Calculated properties

| formula | symmetry | case | method | remark | result |
|---|---|---|---|---|---|
| Cu8U3ScSi8 | I4mm | (001)-plane biaxial strain: +3% | PBEsol | - | density of states within about 0.4 eV of the Fermi level 1.111 states/eV per atom; spin polarisation near the Fermi level 64.50 %; largest spin moment on one atom 1.869 μB; energy relative to the unstrained cell 10.61 meV/atom; mean in-plane stress, positive in tension 3.898 GPa |
| B4NPAs2 | P-4m2 | - | MACE-MPA-0 (machine-learned potential) | doubtful: it relaxed to a cell whose proportions differ from the given one's by over 8% | lowest optical phonon at the zone centre (negative if imaginary) 151.5 cm⁻¹ |
| CuEuTeF | P4/nmm | - | PBEsol | doubtful: the cell is unstable against strain in DFT | elastic constant C11 114.3 GPa; elastic constant C12 35.97 GPa; elastic constant C13 49.09 GPa; elastic constant C33 69.41 GPa; elastic constant C44 -155.8 GPa |
| Sc2SnSe4 | R-3m | - | LDA | - | volume 23.9 Å³ per atom |